Calculated properties

When the cesium sodium cadmium oxide CsNaCdO<sub>2</sub> (space group C2/m) is calculated with r²SCAN, the mean distance from the Na site to its 4 nearest neighbours is 2.268 Å. When K1 Na2 S1 Sb1 Se3 (space group Cm) is calculated with GGA-PBEsol, the mean distance from the Na site to its 4 nearest neighbours is 3.026 Å.